Calculated properties

According to r2SCAN+rVV10, ThHTeI (No. 160) (at 600 K) has a lattice thermal conductivity of 3.1 W/(m K), an isotopically pure lattice thermal conductivity of 3.1 W/(m K), a lattice thermal conductivity in 100 nm grains of 2.1 W/(m K), a lattice thermal diffusivity of 2.3 mm²/s, an isochoric heat capacity of 1.34 MJ/(m³ K) and a heat capacity weighted anharmonic linewidth percent of frequency of 5.8.
At the DFT-r2SCAN level, La2LiSbO6 (No. 14) (at 300 K) shows a lattice thermal conductivity of 2.6 W/(m K), an isotopically pure lattice thermal conductivity of 2.6 W/(m K), a lattice thermal conductivity in 100 nm grains of 2.0 W/(m K), a lattice thermal diffusivity of 1.0 mm²/s, an isochoric heat capacity of 2.57 MJ/(m³ K) and a heat capacity weighted anharmonic linewidth percent of frequency of 3.7.
According to r2SCAN+rVV10, PtRb2S2 (No. 71) (at 300 K) has a lattice thermal conductivity of 4.0 W/(m K), an isotopically pure lattice thermal conductivity of 4.1 W/(m K), a lattice thermal conductivity in 100 nm grains of 2.9 W/(m K), a lattice thermal diffusivity of 2.7 mm²/s, an isochoric heat capacity of 1.51 MJ/(m³ K) and a heat capacity weighted anharmonic linewidth percent of frequency of 1.9.
At the DFT-r2SCAN level, Sm2SnS5 (Pbam) (at 600 K) shows a lattice thermal conductivity of 1.8 W/(m K), an isotopically pure lattice thermal conductivity of 1.8 W/(m K), a lattice thermal conductivity in 100 nm grains of 1.5 W/(m K), a lattice thermal diffusivity of 0.93 mm²/s, an isochoric heat capacity of 1.88 MJ/(m³ K) and a heat capacity weighted anharmonic linewidth percent of frequency of 4.0.
At the r2SCAN+rVV10 level, Sn3IrS8 (C2/m) (at 300 K) (remark: metallic, and in good metals electrons carry most of the heat; the lattice part leaves out scattering by electrons, so may be too high) shows a lattice thermal conductivity of 9.1 W/(m K), an isotopically pure lattice thermal conductivity of 9.3 W/(m K), a lattice thermal conductivity in 100 nm grains of 5.0 W/(m K), a lattice thermal diffusivity of 5.1 mm²/s, an isochoric heat capacity of 1.77 MJ/(m³ K) and a heat capacity weighted anharmonic linewidth percent of frequency of 1.4.
According to DFT-r2SCAN, ilmenite-type MgNaCl3 (at 300 K) has a lattice thermal conductivity (a) of 1.9 W/(m K), a lattice thermal conductivity (b) of 1.9 W/(m K) and a lattice thermal conductivity (c) of 1.3 W/(m K).
According to r2SCAN+rVV10, Ba5In4Te4S7 (Imm2) (at 600 K) has a lattice thermal conductivity (a) of 1.1 W/(m K), a lattice thermal conductivity (b) of 0.46 W/(m K) and a lattice thermal conductivity (c) of 0.53 W/(m K).
At the DFT-r2SCAN level, double perovskite SmSr2SbO6 (at 600 K) shows a lattice thermal conductivity of 1.7 W/(m K), an isotopically pure lattice thermal conductivity of 1.7 W/(m K), a lattice thermal conductivity in 100 nm grains of 1.5 W/(m K), a lattice thermal diffusivity of 0.63 mm²/s, an isochoric heat capacity of 2.69 MJ/(m³ K) and a heat capacity weighted anharmonic linewidth percent of frequency of 6.4.
According to DFT-r2SCAN, calcite lutetium borate (No. 167) (at 600 K) has a lattice thermal conductivity (a) of 4.3 W/(m K), a lattice thermal conductivity (b) of 4.3 W/(m K) and a lattice thermal conductivity (c) of 4.5 W/(m K).
At the r2SCAN+U level, V4CrFeO12 (No. 5) (at 600 K) shows a lattice thermal conductivity of 2.1 W/(m K), an isotopically pure lattice thermal conductivity of 2.1 W/(m K), a lattice thermal conductivity in 100 nm grains of 1.9 W/(m K), a lattice thermal diffusivity of 0.74 mm²/s, an isochoric heat capacity of 2.87 MJ/(m³ K) and a heat capacity weighted anharmonic linewidth percent of frequency of 5.7.
According to DFT-r2SCAN, MgTeO4 (P21/c) (at 300 K) has a lattice thermal conductivity (a) of 14 W/(m K), a lattice thermal conductivity (b) of 18 W/(m K) and a lattice thermal conductivity (c) of 25 W/(m K).
According to DFT-r2SCAN, rhodium diarsenide (No. 14) (at 600 K) has a lattice thermal conductivity (a) of 13 W/(m K), a lattice thermal conductivity (b) of 14 W/(m K) and a lattice thermal conductivity (c) of 14 W/(m K).